DFT results

Q: What does r²SCAN give for Ir$_{4}$InSn$_{6}$ in I-42m?
A: The unscreened free-electron (Drude) plasma energy is 3.05 eV, the smallest eigenvalue of the unscreened plasma frequency tensor is 1.82 eV, the energy of the lowest-lying plasmon is 16.20 eV, the absorptance averaged over the solar spectrum in the opaque limit is 53 %, the daylight transmittance of a 10 nm film is 29 % and the width of the photon-energy range with hyperbolic dispersion is 0.00 eV.

Q: What does r²SCAN give for Ca6Pd5In in Immm?
A: The unscreened free-electron (Drude) plasma energy is 4.18 eV, the smallest eigenvalue of the unscreened plasma frequency tensor is 4.02 eV, the energy of the lowest-lying plasmon is 10.08 eV, the localized surface plasmon resonance quality factor −ε$_{1}$/ε$_{2}$ at 633 nm is 1.4, the absorptance averaged over the solar spectrum in the opaque limit is 30 % and the daylight transmittance of a 10 nm film is 48 %.

Q: What does r²SCAN give for Y2RuGaC in P4/mmm?
A: The unscreened free-electron (Drude) plasma energy is 4.44 eV, the smallest eigenvalue of the unscreened plasma frequency tensor is 4.03 eV, the energy of the lowest-lying plasmon is 15.62 eV, the absorptance averaged over the solar spectrum in the opaque limit is 45 %, the daylight transmittance of a 10 nm film is 23 % and the width of the photon-energy range with hyperbolic dispersion is 0.00 eV.

Q: What does r²SCAN give for Mg$_{5}$TiZn$_{6}$ in Cmmm?
A: The unscreened free-electron (Drude) plasma energy is 4.32 eV, the smallest eigenvalue of the unscreened plasma frequency tensor is 4.06 eV, the energy of the lowest-lying plasmon is 12.60 eV, the localized surface plasmon resonance quality factor −ε$_{1}$/ε$_{2}$ at 633 nm is 0.39, the absorptance averaged over the solar spectrum in the opaque limit is 30 % and the daylight transmittance of a 10 nm film is 14 %.